First-principles data

In2NTi2 [R-3m] by r2SCAN → Ti RMS displacement per axis at 0 K 0.040 Å, In RMS displacement per axis at 0 K 0.039 Å, N RMS displacement per axis at 0 K 0.052 Å
Ca2CuP3Zn2 [P63/mmc], n-type conduction by HSE06 + spin-orbit coupling → Seebeck coefficient at 900 K and a carrier concentration of 1e+18 cm⁻³ -408 μV K⁻¹, Seebeck coefficient at 900 K and a carrier concentration of 1e+19 cm⁻³ -519 μV K⁻¹, Seebeck coefficient at 900 K and a carrier concentration of 1e+20 cm⁻³ -328 μV K⁻¹, Seebeck coefficient at 900 K and a carrier concentration of 1e+21 cm⁻³ -145 μV K⁻¹
Ga2PSb [P-4m2] by r2SCAN+rVV10 and r2SCAN → band center of the strongest IR absorption 321 cm⁻¹, highest infrared intensity among the vibrational modes 609 km/mol, total intensity of the IR-active modes 940 km/mol, highest longitudinal-optic (LO) polar mode frequency 345 cm⁻¹
Ge2Sb2Se5 [P-3m1] by r2SCAN+rVV10 → elastic bulk modulus 39 GPa
CuO8SmW2 [P-1] by r2SCAN → highest longitudinal-optic (LO) polar mode frequency 956 cm⁻¹
alpha-NaFeO2-type HfN2Sr by r2SCAN → highest phonon frequency ω_max 618 cm⁻¹, mean phonon frequency 292 cm⁻¹, Debye temperature from the first moment of the phonon density of states 561 K, widest gap in the phonon density of states 0 cm⁻¹, phonon zero-point energy EZP 54.4 meV atom⁻¹, specific isochoric heat capacity cv at T = 298 K 0.280 kJ/(kg K)
TaN [P-62m] by r2SCAN → critical temperature Tc (Coulomb pseudopotential μ* = 0.10) 0.00 K, critical temperature Tc (Coulomb pseudopotential μ* = 0.16) 0.00 K
AlCaO4Y [I4mm], mobile holes (h⁺) by HSE06 + spin-orbit coupling → Seebeck coefficient at 600 K and a carrier concentration of 1e+18 cm⁻³ 678 μV K⁻¹, Seebeck coefficient at 600 K and a carrier concentration of 1e+19 cm⁻³ 480 μV K⁻¹, Seebeck coefficient at 600 K and a carrier concentration of 1e+20 cm⁻³ 284 μV K⁻¹, Seebeck coefficient at 600 K and a carrier concentration of 1e+21 cm⁻³ 128 μV K⁻¹
cubic perovskite Cl3PbRb, mobile holes (h⁺) by HSE06 + spin-orbit coupling → Seebeck coefficient at 900 K and a carrier concentration of 1e+18 cm⁻³ 416 μV K⁻¹, Seebeck coefficient at 900 K and a carrier concentration of 1e+19 cm⁻³ 227 μV K⁻¹, Seebeck coefficient at 900 K and a carrier concentration of 1e+20 cm⁻³ 88 μV K⁻¹
O3SY3 [R-3] by r2SCAN → Y–O nearest-neighbor distance 2.24 Å, Y–S nearest-neighbor distance 2.85 Å
BaZrN2 [P4/nmm], holes by HSE06 + spin-orbit coupling → peak τ-scaled power factor σS²/τ at room temperature 25 ×10¹⁰ W/(m K² s), peak τ-scaled power factor σS²/τ at 600 K 65 ×10¹⁰ W/(m K² s), peak τ-scaled power factor σS²/τ at 900 K 100 ×10¹⁰ W/(m K² s)
B4Cr3GdO12 [R32], at T = 600 K by r2SCAN+U → κ_lat (a axis) 4.0 W/(m·K), κph ∥ b 4.0 W/(m·K), lattice thermal conductivity along the c axis 4.2 W/(m·K)